First-principles data

a mean-field microkinetic model on RPBE//rev-vdW-DF2 (worse than guessing on published processes) run on thermal ALD of Ru on Ru(0001) using Ru(dmbd)(CO)3 and HCHO, doses: 10 Pa for 2 s then 100 Pa for 10 s, with 5 s purges, dmbd: 2,3-dimethylbutadiene (remark: this model missed its lab check; the model has no sink for the precursor's carbon, so any that stays limits growth; no growth of Ru, with solid C favoured; that may be false, as this functional puts deposition too far uphill) finished: net growth per cycle (GPC) of Ru at 100 °C = 0.00 atoms/nm², net growth per cycle (GPC) of Ru at 400 °C = 0.012 atoms/nm²
a mean-field microkinetic model on RPBE//rev-vdW-DF2 (worse than guessing on published processes) run on thermal ALD of RuSi on Ru/Si-terminated CsCl-type RuSi(110) from Ru(acac)2(CO)2, then SiH4, doses: 10 Pa for 2 s then 100 Pa for 10 s, with 5 s purges, acac: acetylacetonate (remark: this model missed its lab check; the model has no sink for the precursor's carbon, so any that stays limits growth; saturation is unsure, as dense layers rebuild the surface; no growth of RuSi; that may be false, as this functional puts deposition too far uphill) finished: net growth per cycle (GPC) of Ru at 100 °C = 0.00 atoms/nm², net growth per cycle (GPC) of Si at 100 °C = 0.00 atoms/nm², net growth per cycle (GPC) of Ru at 200 °C = 0.00 atoms/nm², net growth per cycle (GPC) of Si at 200 °C = 0.00 atoms/nm², net growth per cycle (GPC) of Ru at 300 °C = 0.00 atoms/nm², net growth per cycle (GPC) of Si at 300 °C = 0.00 atoms/nm²